Computed values

| crystal | system | method | remark | coating-induced work function change [eV] |
|---|---|---|---|---|
| Cu(111) (clean surface) | ordered monolayer of the sulfonic acid C12H26O3S (R-SO3H → RSO3* + ½ H2, R = dodecyl), coverage 5.21 molecules nm⁻², 2 per surface cell | rev-vdW-DF2 | this kind of calculation missed its lab check; such changes were mostly too negative | -0.56 |